α-cristobalite SiO₂(101) surface with 4.9 single silanol groups per nm², C atom (in C3H9O4Si; bonded to 3 H and C) of the adsorbed product of the step O-SiHMe(OEt)* + O3 → O-SiMe(OEt)(OOOH)* (earlier: SiHMe(OEt)2 binds at O-H and loses OEt as EtOH), areal coverage of 0.61 per square nanometer / r2SCAN+rVV10 (remark: the product may have lower forms) / d(C–H): 1.09 Å / d(C–C): 1.51 Å / vertical distance above the highest heavy atom of the adsorbate-free surface: 1.9 Å
F-terminated amorphous Al₂O₃ (7.2 F nm⁻²), C atom (bonded to H, 2 C and Pt; one of 3 alike) of intact adsorbed Pt(MeCp)Me3, areal coverage of 0.90 per square nanometer / r2SCAN+rVV10 (remark: one small patch, and a learned potential made the glass; the surface is metastable, as it has a lower form) / d(C–H): 1.08 Å / shortest C–C bond length: 1.41 Å / largest bonded C–C distance: 1.44 Å / d(C–Pt): 2.36 Å / vertical distance above the highest heavy atom of the adsorbate-free surface: 0.8 Å